Calculated properties

| Formula | Symmetry | Case | Theory | Result |
|---|---|---|---|---|
| ZnSb2 | P43212 | Cd substitutional on Zn (Cd_Zn), site fraction 1/8 | r2SCAN meta-GGA | unit-cell parameter a 5.979 Å; unit-cell parameter c 21.31 Å; mean distance between the dopant and its 4 nearest neighbours 2.804 Å; relative change in volume per atom 1.839 % |
| CdSn7O8 | P4mm | Sb substitutional on Sn (Sb_Sn) (site 1 of 7), site fraction 1/14 | r2SCAN+D3(BJ) | unit-cell parameter a 3.804 Å; unit-cell parameter c 18.68 Å; mean distance between the dopant and its 4 nearest neighbours 2.129 Å; relative change in volume per atom -0.923 % |
| Ag19AuSn8 | P1 | - | r2SCAN meta-GGA | unit-cell parameter a 7.263 Å; unit cell dimension b 9.284 Å; unit-cell parameter c 9.311 Å |
| La2Ag3Zn4In | P-4m2 | - | r2SCAN meta-GGA | unit-cell parameter a 4.393 Å; unit-cell parameter c 11.10 Å |
| Pb7HgTe8 | Pmmm | - | r2SCAN meta-GGA | unit-cell parameter a 4.582 Å; unit cell dimension b 6.520 Å; unit-cell parameter c 18.26 Å |
| Ba2BiSbO6 | R-3 | Y substitutional on Ba (Y_Ba), site fraction 1/8 | r2SCAN meta-GGA | unit-cell parameter a 6.083 Å; unit-cell parameter c 14.76 Å; mean distance between the dopant and its 3 nearest neighbours 2.316 Å; relative change in volume per atom 0.308 % |
| Ag2HgSnOTe3 | Cm | - | r2SCAN meta-GGA | unit-cell parameter a 8.472 Å; unit cell dimension b 8.808 Å; unit-cell parameter c 7.444 Å; mass density 6.809 g/cm^3; average nearest-neighbor distance ⟨d_NN⟩ 2.436 Å; average distance between O and its 4 nearest neighbours 2.281 Å |
| ZnSeO3 | Pnma | P substitutional on O (P_O) (1-fold site), 4.17% P substitution | r2SCAN meta-GGA | unit-cell parameter a 6.027 Å; unit cell dimension b 7.763 Å; unit-cell parameter c 5.131 Å; avg. dopant–NN distance 2.227 Å; relative change in volume per atom 4.745 % |
| InNiO3 | R3c | - | r2SCAN meta-GGA | unit-cell parameter a 5.208 Å; unit-cell parameter c 13.44 Å; mass density 6.992 g/cm^3; average nearest-neighbor distance ⟨d_NN⟩ 1.977 Å; average distance between In and its 6 nearest neighbours 2.186 Å |
| NbRu2Al | Fm-3m | Pb substituting for Nb, 1 in 8 | r2SCAN meta-GGA | unit-cell parameter a 6.172 Å; mean distance between the dopant and its 8 nearest neighbours 2.715 Å; relative change in volume per atom 0.890 % |
| IrAg2Zn5 | C2/m | - | r2SCAN meta-GGA | unit-cell parameter a 5.631 Å; unit cell dimension b 5.631 Å; unit-cell parameter c 7.870 Å |
| ordered Cd0.4Zn0.6O | Imm2 | - | r2SCAN meta-GGA | unit-cell parameter a 3.325 Å; unit cell dimension b 16.77 Å; unit-cell parameter c 4.804 Å |